DFT results

Calculations on the metal atom (of those within 4 Å) whose 1s level changes most at an O vacancy (charge +2) in a-InGaZnO (In:Ga:Zn = 1:1:2) with r²SCAN ΔSCF (remark: not checked against measurements; a learned potential made the glass; without the cell's charged background, about 0.2 eV higher per unit of positive charge; some sites aren't minima in HSE06; most sites include a lasting rearrangement of the glass) yield a Ga 2p BE shift vs. the defect-free film's Ga mean (average of 6 Ga sites) of 0.53 eV, a lower end of the range of Ga 2p binding-energy shifts ΔEb at 6 Ga sites (zero at the Ga mean of the film without defects) of 0.26 eV and a Ga 2p core-level binding energy shift relative to the Ga average in the defect-free film (maximum over 6 sites where the atom is Ga) of 1.03 eV.

Calculations on the gas-phase ion-pair formation e⁻ + BBr3(NHMe2) → BBr3⁻ + HNMe2⁺ + e⁻ with r²SCAN-D4//ωB97X-D3(BJ) (remark: not checked against measurements) yield a reaction threshold energy from thermochemistry at 0 K of 8.28 eV.

Calculations on an N atom (in C2H6N; bonded to 2 C, and to 2 Mo of the surface) of the adsorbed product of the step Ta(NMe2)5 → Ta(NMe2)4* + NMe2* on pristine Mo(110) (surface concentration Γ = 0.89 nm⁻²) with r²SCAN ΔSCF on r²SCAN+rVV10 geometries (remark: not checked against measurements; the product may have lower forms) yield a core-level N 1s binding-energy shift (relative to N bonded to 2 C and Ta in gaseous Ta(NMe2)5, a mean over 5 such atoms, after adding the adsorbate-free surface's work function) of 0.35 eV, an initial-state part of the N 1s shift (relative to N bonded to 2 C and Ta in gaseous Ta(NMe2)5, a mean over 5 such atoms, after adding the adsorbate-free surface's work function) of 2.44 eV and a final-state (screening) part of the N 1s shift (relative to N bonded to 2 C and Ta in gaseous Ta(NMe2)5, a mean over 5 such atoms, after adding the adsorbate-free surface's work function) of -2.09 eV.

With r²SCAN ΔSCF, we obtain for Al substituting for Ge adjacent to Sb substituting for Ge (Al_Ge–Sb_Ge) in rutile GeO2 [P42/mnm] (charge 0, atom: Sb with 6 O at 1.93 to 1.97 Å, part of the defect) (remark: such values missed their lab check, which had only other elements) a Sb 3d core-level binding energy shift relative to substitutional Sb on the Ge site in charge state +1 of -0.44 eV, an initial-state term of ΔEB(Sb 3d) (reference: Sb on the Ge site, defect charge +1) of -0.46 eV and a final-state component of the Sb 3d CLS (vs. Sb_Ge with q = +1) of 0.02 eV.

Calculations on an H atom (neighbours Ga at 1.79 Å (which has 4 O), In at 1.80 Å (4 O); nearest O at 2.50 and 2.55 Å) at an O vacancy with one H 2.1 Å away (charge -1; as H on metal; the missing O was bonded to 1 In and 3 Zn; the metals nearest to the vacant site are Zn at 1.6 Å, Zn at 1.9 Å, In at 2.0 Å, Zn at 2.7 Å and Zn at 3.3 Å) in a-InGaZnO (In:Ga:Zn = 3:1:1) with r2SCAN meta-GGA (remark: such values missed their lab check, which had only other elements; a learned potential made the glass; it may ionize in a larger cell; metals trap two of the electrons, and in HSE06 such forms are almost never as stable as charge +1) yield a quadrupolar coupling C_Q(²H) of 0.072 MHz and an EFG asymmetry parameter η of 0.17.

Calculations on cleavage fracture on a (111) plane decorated with Al_Ir substitutional defects in Ir [Fm-3m] (1 Al per 4 primitive in-plane unit cells (planar density 3.91 × 10¹⁴ cm⁻²), electrically neutral cell, fracture plane between layers initially 2.22 Å apart) with RPBE on rescaled r²SCAN geometries (remark: the same calculation in r2SCAN missed its lab check) yield a change in relaxed work of separation per Al atom (bulk-to-surface segregation energy, negative if embrittling) of 0.00 eV and a relative shift of the relaxed separation work from the pure-crystal value of 0.0 %.

With DFT (PBEsol), we obtain for the band of the symmetric N-H stretch of weakly hydrogen-bonded NH2 bonded to Hf and Si (the lower in wavenumber of 2 such; one mode per cell) at the reacting site after the step N-HfCl2(NH2)* + NH3 → N-HfCl(NH2)2* + HCl (earlier: HfCl4 binds at N-H and loses Cl as HCl, then NH3 replaces the grafted group's Cl with NH2, releasing HCl) on β-Si3N4(0001) surface terminated with 6.0 NH2 and 6.0 NH per nm² (1.5 nm² surface cell) (remark: such values missed their lab check in r2SCAN+rVV10; the product may have lower forms) a harmonic normal-mode frequency of 3261 cm⁻¹.

Calculations on the removal of one surface atom as LaF3(g) on HF/hexagonal La2O3(0001) at 5.8 HF nm⁻², from the clean surface (1.20 nm² supercell) with r²SCAN+rVV10 (remark: not checked against measurements; a rebuilt layer, which a real surface needn't reach; an upper bound) yield an energy required for removal at the least strongly held site found, any ligands being taken from the surface of 8.54 eV.

Calculations on a C atom (in C6H18AlN3; bonded to 3 H and N; C-N 1.44 Å; one of 4 alike) of reacted Al(NMe2)3 (turned into C6H18AlClN3 (with Cl from the slab, on Si)) on Cl-terminated Si(100)-(2×1) (one Cl per dimer atom) (surface concentration Γ = 0.85 nm⁻²) with r²SCAN ΔSCF on r²SCAN+rVV10 geometries (remark: its lab check passed, but had no case like this; other products may be lower) yield an EB(C 1s) (adsorbate-free surface E_vac = 0, calibrated to one experimental line) of 289.94 eV.

With r2SCAN meta-GGA, we obtain for the tetragonal P42/nmc phase of HfO2 with sulfur on 3.12% of the anion sites (relaxed lattice, Hf32O62S2 simulation cell) (remark: the same calculation in r2SCAN+rVV10 missed its lab check; the tetragonal cell is distorted, and is tetragonal only on average) an average clamped static dielectric constant of 30.9, a minimum principal value of the static relative permittivity tensor at fixed strain of 23.7, an intermediate principal static dielectric constant at constant strain of 30.7 and a largest principal static relative permittivity ε^S of 38.3.

With r2SCAN meta-GGA, we obtain for one impact of a neutral 50 eV Ar atom on rearranged form of amorphous SiO2 with F (incident along the normal, on a line that passes 0.81 Å from F at the top and 1.47 Å from Si 1.3 Å below the top, slab at 0 K, at the moment of the greatest force on the projectile) (remark: not checked against measurements; one trajectory, not a mean; a learned potential made the glass) a potential energy with respect to the substrate at rest and the projectile at infinite separation of 13.89 eV.

With r2SCAN meta-GGA, we obtain for decohesion at a (100) layer of vanadium atoms substituting for titanium in TiN [Fm-3m] (V sheet, 2.79 per nm² or 1 per 4 primitive cells of the plane, charge-balanced cell, separation between atomic planes 2.12 Å apart, outermost atoms Ti and N on either side) a cleavage stress σ at an opening of 2.2 Å (unrelaxed) of 2.49 GPa.

Calculations on the reaction CHCCHC* → 2 CHC* on Ni/Si-terminated NiSi(010) (axes b < a < c) with optB88-vdW//rev-vdW-DF2 (remark: not checked against measurements; the surface itself rearranges) yield a reaction energy with each species adsorbed separately of 0.33 eV.

Calculations on the reaction AlH3(N(CH3)3)* → AlH2(N(CH3)3)* + H* on Al/Sc-terminated Al3Sc(111) precovered with 2.5 (MeCp) per nm² (2.03 nm² cell) with harmonic transition-state theory on RPBE//rev-vdW-DF2 (remark: the surface itself rearranges; the layer rearranges into a higher form than its reference, and a lower one may exist; it may split as it lands; may include a further rebuilding of the surface; may be too fast, as any rise to the separated fragments isn't counted; the reactant is unbound in this method, so this means little) yield a log10 of the forward rate constant in s⁻¹ at 200 °C of 7.5, a log10 of the forward rate constant in s⁻¹ at 300 °C of 8.3 and a log10 of the forward rate constant in s⁻¹ at 400 °C of 8.9.

With HSE06 hybrid DFT, we obtain for Sc on Al's site in alpha-Al2O3 [R-3c] (net spin 1 μB at charge +1 and 0 μB at charge 0) (remark: from an extrapolated curve; such values missed their lab check) a relaxation energy in charge state +1, from the equilibrium geometry of charge state 0 of 1.21 eV and a Huang–Rhys factor for lattice relaxation after the charge-state change 0 → +1, evaluated in charge state +1 of 21.

Calculations on Si(CH3)2 on Pt(111) with RPBE//rev-vdW-DF2 (remark: the same calculation in rev-vdW-DF2 missed its lab check) yield a reaction energy to form it from the gases CH4, SiH4 and H2 of -0.69 eV.

Calculations on a Ga atom (bonded to 4 O; 3.45 Å from the defect) at interstitial H (charge -1; as H on metal; nearest metals Zn at 1.7 Å, In at 2.0 Å, Ga at 3.0 Å, In at 3.3 Å and Zn at 3.4 Å) in a-InGaZnO (In:Ga:Zn = 3:2:1) with HSE06 on r²SCAN geometries (remark: such values missed their lab check; a learned potential made the glass; usually not the lowest form at this charge; includes a lasting rearrangement of the glass) yield a NQCC C_Q for Ga-71 of -22.7 MHz.

With LAK on r²SCAN geometries, we obtain for an In atom (bonded to 5 O; 2.22 Å from the defect) at an O vacancy holding one H (charge +1; as H on metal; the missing O was bonded to 2 In and 2 Zn; nearest metals Zn at 1.9 Å, Zn at 2.0 Å, In at 2.2 Å, In at 2.4 Å and Ga at 3.3 Å) in a-InGaZnO (In:Ga:Zn = 5:1:3) (remark: such values missed their lab check, which had only other elements; a learned potential made the glass) a quadrupole coupling constant C_Q of ¹¹⁵In of -204 MHz.

Calculations on Sc on Al's site next to Si on Al's site in wurtzite AlN [P63mc] (charge 0, spin 1/2, about C1 symmetry, nucleus: Al with 4 N at 1.86 to 1.91 Å, 5.29 Å from the atom with the most spin) with r²SCAN on HSE06 geometries yield a ²⁷Al nuclear quadrupole coupling constant (NQCC) of 2.22 MHz and a Voronoi spin population of the atom of 0.012 electrons.

Calculations on the gas-phase dissociation La(NH2)(OEt)2 → La(NH2)(OEt) + OEt with ωB97M-V//ωB97X-D3(BJ) (remark: not checked against measurements; a structure keeps a stray imaginary mode) yield a bond cleavage energy at 0 K of 4.71 eV.

Calculations on a C atom (bonded to 2 N, and to Co of the surface) of intact adsorbed 1,3-dimethylimidazol-2-ylidene on bare Co(0001) (coverage 1.19 per nm²) with r²SCAN on r²SCAN+rVV10 geometries yield a Bader effective charge of carbon in the ground state of 0.78 e, a final-state Bader charge of C, including the core-hole charge of -0.15 e and a gain in QTAIM electron population of the adsorbate due to the core hole (exaggerates the charge transfer) of 0.83.

Calculations on an F atom (bonded to S, and to Zr of the surface) of intact adsorbed SF6 on hydroxylated monoclinic ZrO2(-111), with 4.5 bridging OH per nm² (coverage 0.75 per nm²) with r²SCAN ΔSCF on r²SCAN+rVV10 geometries (remark: its lab check passed, but had no case like this; less sure, as electrons probably drifted into a level that the hole pulls down) yield an EB(F 1s) (adsorbate-free surface E_vac = 0, calibrated to one experimental line) of 693.72 eV.

Calculations on the reaction SiIOCH3* → CH3O* + SiI* on Si-terminated ZrSi2(021) (axes c < a < b) with harmonic transition-state theory on RPBE//rev-vdW-DF2 yield a log10 of the forward rate constant in s⁻¹ at 200 °C of 3.4, a log10 of the forward rate constant in s⁻¹ at 300 °C of 4.9, a log10 of the forward rate constant in s⁻¹ at 400 °C of 6.0 and a log10 of the reverse rate constant in s⁻¹ at 300 °C, per site at unit coverages of -1.0.

With HSE06 on r²SCAN geometries, we obtain for an O atom (bonded to 3 Ga; 3.34 Å from the defect) at interstitial H (charge -1; as a hydroxyl; nearest metals Ga at 2.4 Å, Ga at 2.5 Å, In at 2.6 Å, Ga at 2.8 Å and In at 3.2 Å) in amorphous In-Ga-Zn oxide (In:Ga:Zn = 2:3:1) (remark: such values missed their lab check; a learned potential made the glass; the structure isn't a minimum in HSE06; metals trap two of the electrons, and in HSE06 such forms are almost never as stable as charge +1) a ¹⁷O NMR quadrupolar coupling parameter C_Q of 6.25 MHz.